Simulation summary

The (010) surface of LaYPd2In4 (space group Amm2) (11.4 Å film) was studied in v2-sregTM (remark: doubtful), where its density of electronic states g(E) within roughly 0.2 eV on either side of the Fermi level equals 0.557 states/eV per atom. Cd at the Al position in monoclinic aluminum orthoniobate (on 1 of 6 sublattice sites) was studied in DFT (r2SCAN), where its M_tot per cell equals 1 μ_B and its max. atomic spin moment ms equals 0.375 μ_B.